Calculated properties

1. Sr2AlBiO6 (space group P4/mmm): GGA-PBE V/N 14 Å³/atom